DFT results

the gas-phase dissociative electron attachment e⁻ + C6F12O → i-C3F7 + CF3CF2CO⁻ (parent molecule: perfluoro(2-methyl-3-pentanone)) was studied in ωB97M-V//ωB97X-D3(BJ) (remark: not checked against measurements), where its reaction threshold energy from thermochemistry at 0 K equals 1.48 eV.
the gas-phase reaction LaH3 + NH3 → LaH2(NH2) + H2 was studied in PBE0-D3(BJ) (remark: not checked against measurements), where its reaction enthalpy change, ΔH_rxn (298 K) equals -103.0 kJ/mol and its entropy of reaction at 298 K and 1 bar equals -9 J/(mol K).
an isolated pair of neutral Zr and Xe atoms (lowest electronic state found, relative to the separate atoms) was studied in scalar-relativistic r²SCAN (remark: not checked against measurements; r2SCAN's free Zr atom has a configuration that isn't the lowest in CCSD(T)), where its potential energy of interaction with the atoms 3 Å apart equals -0.002 eV and its potential energy of interaction with the atoms 3.25 Å apart equals -0.072 eV.
CH adsorbed on Ru(0001) was studied in rev-vdW-DF2, where its q_Bader(ads) equals -0.51 e, its adsorbate-induced work function change, one adsorbate per 1.02 nm² equals -0.15 eV and its upper end of the adsorbate's harmonic vibrational spectrum equals 2952 cm^-1.
The reaction SiH(NMe2)3 → Si(NMe2)3* + H* (SiH(NMe2)3 = tris(dimethylamino)silane) at a full inhibitor layer of aniline (bound by aniline → C6H6N* + ½ H2; 2.0 per nm²) on bare W(110) surface (surface cell area 1.48 nm², p = 10 Pa) was studied in transition-state theory on rev-vdW-DF2//r²SCAN+rVV10 (remark: not checked against measurements; assumes that the H is carried off; its electronic state is in doubt; with estimated vibrations), where its log10 of the site-normalised net rate (s⁻¹) at 150 °C, parallel reactions not considered equals -2.1, its log10 of the site-normalised net rate (s⁻¹) at 250 °C, parallel reactions not considered equals -2.5 and its log10 of the site-normalised net rate (s⁻¹) at 350 °C, parallel reactions not considered equals -2.7.
the gas-phase electron-impact dissociative ionization e + MoCl4(OH) → MoCl4⁺ + OH + 2e was studied in B2GP-PLYP-D3(BJ)//ωB97X-D3(BJ) (remark: not checked against measurements), where its reaction threshold energy from thermochemistry at 0 K equals 11.22 eV.
AlH2(acac) on Mo(110) (acac: acetylacetonate) was studied in RPBE//rev-vdW-DF2 (remark: the same calculation in rev-vdW-DF2 missed its lab check on binding energies; some starts fell apart, so it may be short-lived), where its free energy of adsorption with harmonic vibrational contributions at 200 °C and 10 Pa equals 0.02 eV, its free energy of adsorption with harmonic vibrational contributions at 300 °C and 10 Pa equals 0.34 eV and its free energy of adsorption with harmonic vibrational contributions at 400 °C and 10 Pa equals 0.65 eV.
A top La atom (originally bonded to 9 F) carrying 1 C2H5 (the surface has 1 F fewer) on LaF3(0001) surface (in-plane supercell area: 1.33 nm2) was studied in r²SCAN+rVV10, where its atomic charge of La from Bader analysis equals 2.35 e, its net Bader charge of all ligands equals -0.61 e, its Δz(La), outward positive equals 0.01 angstrom, its smallest bond length linking the lanthanum atom to the surface equals 2.38 angstrom and its no. of La-surface bonds left equals 8.